Simulation summary

Within harmonic transition-state theory on RPBE//rev-vdW-DF2, the dissociation of adsorbed CH3OH into adsorbed CH3O and H on Cl-precovered Mo(321) (7.2 Cl atoms per nm²) (periodic surface cell of 1.11 square nanometres) is found to have a 200 °C forward rate constant, log10(k/s⁻¹) of 10.1, a 300 °C forward rate constant, log10(k/s⁻¹) of 10.6, a 400 °C forward rate constant, log10(k/s⁻¹) of 11.0 and a log10 kb (s⁻¹ per site, unit coverages) at 300 °C of 2.0.
the SiH2I2* → SiHI2* + H* step on Si-terminated CoSi2(111) at an acetylacetonate (acac) precoverage of 3.4 nm⁻² (1.49 nm² cell, acac: acetylacetonate) was studied in harmonic transition-state theory on optB88-vdW//rev-vdW-DF2 (remark: the same calculation in rev-vdW-DF2 missed its lab check on clean surfaces' barriers; the surface itself rearranges; the layer rearranges into a lower form than its reference; the layer has a lower arrangement that the search missed; counts from the reactant's rearranged layer; the top may be too high, as its layer is in a higher form than the reactant's), where its 200 °C forward rate constant, log10(k/s⁻¹) equals 4.1, its 300 °C forward rate constant, log10(k/s⁻¹) equals 5.6 and its 400 °C forward rate constant, log10(k/s⁻¹) equals 6.6.
the reaction Al(CH3)2Cl* → Al(CH3)2* + Cl* on Al-terminated RuAl(100) precovered with 1.9 tmm per nm² (1.07 nm² cell, tmm: trimethylenemethane) was studied in harmonic transition-state theory on optB88-vdW//rev-vdW-DF2 (remark: the same calculation in rev-vdW-DF2 missed its lab check on clean surfaces' barriers; the barrier may be too high, as the path starts above the reactants' lowest state; the program warned about an electronic state; may be too fast, as any rise to the separated fragments isn't counted), where its 200 °C forward rate constant, log10(k/s⁻¹) equals 3.9, its 300 °C forward rate constant, log10(k/s⁻¹) equals 5.3, its 400 °C forward rate constant, log10(k/s⁻¹) equals 6.3 and its log10 of the reactive sticking probability at 300 °C, assuming no blocking by the layer equals 0.0.
the dissociation of Ir(acac)3* into Ir(acac)2* and acac* on Ir(111) with 11.2 preadsorbed Al atoms per nm² (1.61 nm² cell, acac: acetylacetonate) was studied in harmonic transition-state theory on RPBE//rev-vdW-DF2 (remark: the surface itself rearranges; the layer rearranges into a higher form than its reference, and a lower one may exist; the search may have missed a lower arrangement of the layer; DFT didn't follow the whole path; may be too fast, as any rise to the separated fragments isn't counted; the reactant is unbound in this method, so this means little), where its 200 °C forward rate constant, log10(k/s⁻¹) equals 9.9, its 300 °C forward rate constant, log10(k/s⁻¹) equals 10.5 and its 400 °C forward rate constant, log10(k/s⁻¹) equals 10.9.
the reaction cyclo[CCH2CH2CHCHCH2CHCH]* → cyclo[CCH2CH2CHCCH2CHCH]* + H* on Rh(100) was studied in harmonic transition-state theory on rev-vdW-DF2 (remark: this method missed its lab check on barriers), where its 200 °C forward rate constant, log10(k/s⁻¹) equals 11.1, its 300 °C forward rate constant, log10(k/s⁻¹) equals 11.5, its 400 °C forward rate constant, log10(k/s⁻¹) equals 11.7 and its log10 kb (s⁻¹ per site, unit coverages) at 300 °C equals 8.2.
Ru(C2H5)Cp(CO)2* → Ru(C2H4)Cp(CO)2* + H* on Ru(0001) with 7.5 co-adsorbed NH per nm² (periodic surface cell of 1.59 square nanometres) was studied in harmonic transition-state theory on r²SCAN+rVV10//rev-vdW-DF2 (remark: the same calculation in rev-vdW-DF2 missed its lab check on clean surfaces' barriers; the layer has a lower arrangement that the search missed; may be too fast, as any rise to the separated fragments isn't counted), where its 200 °C forward rate constant, log10(k/s⁻¹) equals 1.6, its 300 °C forward rate constant, log10(k/s⁻¹) equals 3.4 and its 400 °C forward rate constant, log10(k/s⁻¹) equals 4.7.
Within harmonic transition-state theory on optB88-vdW//rev-vdW-DF2, the reaction ZrCp2Cl2* + SiCl3* → ZrCp2Cl* + SiCl4* on Si-terminated ZrSi2(021) (axes c < a < b) (remark: the same calculation in rev-vdW-DF2 missed its lab check on barriers) is found to have a 200 °C forward rate constant per site at unit coverages, log10(k/s⁻¹) of -0.8, a 300 °C forward rate constant per site at unit coverages, log10(k/s⁻¹) of 1.4 and a 400 °C forward rate constant per site at unit coverages, log10(k/s⁻¹) of 2.9.
Within harmonic transition-state theory on RPBE//rev-vdW-DF2, the reaction Ni(CH2CHCH2)(Cp)* + H* → Ni(Cp)* + CH3CHCH2* on Ni(111) (remark: the program warned about an electronic state; the path may rise further; only an estimate, as no saddle converged) is found to have a 200 °C forward rate constant per site at unit coverages, log10(k/s⁻¹) of 1.9, a 300 °C forward rate constant per site at unit coverages, log10(k/s⁻¹) of 3.8, a 400 °C forward rate constant per site at unit coverages, log10(k/s⁻¹) of 5.1 and a log10 kb (s⁻¹ per site, unit coverages) at 300 °C of -7.8.
Within harmonic transition-state theory on RPBE//rev-vdW-DF2, surface reaction Si3H8* → SiH3SiH2* + SiH3* over Si-terminated tetragonal MoSi2(112) pre-covered by 14.5 F atoms per square nanometre (periodic surface cell of 1.24 square nanometres) (remark: the surface itself rearranges; the layer rearranges into a lower form than its reference; the layer has a lower arrangement that the search missed; counts from the reactant's rearranged layer; may include a further rebuilding of the surface; no saddle, and the path may rise further; the reactant is unbound in this method, so this means little) is found to have a 200 °C forward rate constant, log10(k/s⁻¹) of -11.8, a 300 °C forward rate constant, log10(k/s⁻¹) of -7.2 and a 400 °C forward rate constant, log10(k/s⁻¹) of -4.0.
Within harmonic transition-state theory on r²SCAN+rVV10//rev-vdW-DF2, the loss of one H atom from adsorbed CH3C(CH3)OH to the Pt(111) surface, leaving CH3C(CH2)OH* and H* (remark: the same calculation in rev-vdW-DF2 missed its lab check on barriers) is found to have a 200 °C forward rate constant, log10(k/s⁻¹) of 6.9, a 300 °C forward rate constant, log10(k/s⁻¹) of 7.9, a 400 °C forward rate constant, log10(k/s⁻¹) of 8.6 and a log10 kb (s⁻¹ per site, unit coverages) at 300 °C of 4.3.
Within harmonic transition-state theory on rev-vdW-DF2, the reaction (MeCp)* → cyclo[C(CH3)CHCCHCH]* + H* on Al-terminated D023-ZrAl3(110) (remark: this method missed its lab check on barriers) is found to have a 200 °C forward rate constant, log10(k/s⁻¹) of 1.3, a 300 °C forward rate constant, log10(k/s⁻¹) of 3.3, a 400 °C forward rate constant, log10(k/s⁻¹) of 4.7 and a log10 kb (s⁻¹ per site, unit coverages) at 300 °C of 4.9.
Mo(NH2)Cl5* + H* → Mo(NH2)Cl4* + HCl* on the Mo/N-terminated β-Mo2N(001) surface was studied in harmonic transition-state theory on RPBE//rev-vdW-DF2 (remark: a much lower path may exist; only an estimate, as no saddle converged), where its 200 °C forward rate constant per site at unit coverages, log10(k/s⁻¹) equals -1.9, its 300 °C forward rate constant per site at unit coverages, log10(k/s⁻¹) equals 0.6, its 400 °C forward rate constant per site at unit coverages, log10(k/s⁻¹) equals 2.3 and its log10 kb (s⁻¹ per site, unit coverages) at 300 °C equals -7.3.